Computed values

## Ta₄Nb₇ [P1̄]
DFT-r2SCAN results
longest center-to-vertex distance in the Ta coordination polyhedron: 2.894 Å

## Ta₂NiAs [P2₁/m], -1% biaxial strain in the (100) plane
DFT-r2SCAN results
longest center-to-vertex distance in the Ta coordination polyhedron: 3.070 Å
strain component in the direction normal to (100): 1.136 %

## Ta₃V₃N₁₀ [Amm2], +1% biaxial strain in the (001) plane
DFT-r2SCAN results
longest center-to-vertex distance in the Ta coordination polyhedron: 2.154 Å
strain component in the direction normal to (001): -0.808 %

## ScTaS₄ [P2/m], +2.4% biaxial strain in the (100) plane
HSE06+D3 results
longest center-to-vertex distance in the Ta coordination polyhedron: 2.481 Å
strain component in the direction normal to (100): -0.875 %

## Ta₅Nb₄ [Fmmm], -0.75% uniaxial strain along [010]
DFT-r2SCAN results
longest center-to-vertex distance in the Ta coordination polyhedron: 2.882 Å

## baddeleyite-type TaNO, at 10 GPa
DFT-HSE06 results
longest center-to-vertex distance in the Ta coordination polyhedron: 2.136 Å
volumetric change: -3.091 %

## HfTa2W8 [C2/m], +1.5% uniaxial strain along [001]
DFT-r2SCAN results
longest center-to-vertex distance in the Ta coordination polyhedron: 3.257 Å
average lateral strain: -0.456 %

## LaTaO₄ (lanthanum tantalate) [Pbca], +2.4% biaxial strain in the (001) plane
DFT-HSE06 results
longest center-to-vertex distance in the Ta coordination polyhedron: 2.162 Å
strain component in the direction normal to (001): -2.345 %

## TaWMoS₆ [Cm], -1% biaxial strain in the (001) plane
r2SCAN+D3(BJ) results
longest center-to-vertex distance in the Ta coordination polyhedron: 2.458 Å
strain component in the direction normal to (001): 0.284 %

## Ta₃W₁₃ [Amm2], at 5 GPa
DFT-r2SCAN results
longest center-to-vertex distance in the Ta coordination polyhedron: 2.785 Å
volumetric change: -1.629 %

## Li₃TaO₄ (lithium orthotantalate) [Pmn2₁], at 7.5 GPa
DFT-HSE06 results
longest center-to-vertex distance in the Ta coordination polyhedron: 2.008 Å
volumetric change: -13.23 %

## TaNiPt [C2/m], +1% biaxial strain in the (001) plane
DFT-r2SCAN results
longest center-to-vertex distance in the Ta coordination polyhedron: 2.830 Å
strain component in the direction normal to (001): -0.837 %

## HfZrTa2NbC5 [Imm2], +1.5% biaxial strain in the (001) plane
DFT-r2SCAN results
longest center-to-vertex distance in the Ta coordination polyhedron: 2.306 Å
strain component in the direction normal to (001): -0.795 %

## LaTaN₂O [Fmmm]
DFT-HSE06 results
longest center-to-vertex distance in the Ta coordination polyhedron: 2.061 Å

## Ti3TaC3 [Cmcm], +0.8% biaxial strain in the (010) plane
DFT-r2SCAN results
longest center-to-vertex distance in the Ta coordination polyhedron: 2.192 Å
strain component in the direction normal to (010): -0.501 %

## TaVCo₂ [P2₁/m], at 4 GPa
DFT-r2SCAN results
longest center-to-vertex distance in the Ta coordination polyhedron: 3.234 Å
volumetric change: -1.610 %

## TaNb₂Ni₂Al₇ [Cm], at 16 GPa
DFT-r2SCAN results
longest center-to-vertex distance in the Ta coordination polyhedron: 2.782 Å
volumetric change: -8.710 %

## TaNb₅Mo₆ [Immm], +3% biaxial strain in the (100) plane
DFT-r2SCAN results
longest center-to-vertex distance in the Ta coordination polyhedron: 2.872 Å
strain component in the direction normal to (100): -3.080 %

## Ta₂CrFeRu₂ [C2/m], +3% uniaxial strain along [100]
DFT-r2SCAN results
remark: doubtful
longest center-to-vertex distance in the Ta coordination polyhedron: 3.099 Å
average lateral strain: -0.773 %

## Ta₅Al [Cmmm]
DFT-r2SCAN results
longest center-to-vertex distance in the Ta coordination polyhedron: 3.443 Å

## Ta₅Rh [Cmmm], +3% uniaxial strain along [100]
DFT-r2SCAN results
longest center-to-vertex distance in the Ta coordination polyhedron: 3.375 Å
average lateral strain: -1.090 %

## Ta3Mo5 [Imm2], at 2 GPa
DFT-r2SCAN results
longest center-to-vertex distance in the Ta coordination polyhedron: 3.228 Å
volumetric change: -0.789 %

## Ta₃Nb₇ [C2/m], +0.5% biaxial strain in the (010) plane
DFT-r2SCAN results
longest center-to-vertex distance in the Ta coordination polyhedron: 2.899 Å
strain component in the direction normal to (010): -0.602 %

## ZrTa₄Mo [Amm2], +3% biaxial strain in the (010) plane
DFT-r2SCAN results
longest center-to-vertex distance in the Ta coordination polyhedron: 3.615 Å
strain component in the direction normal to (010): -3.847 %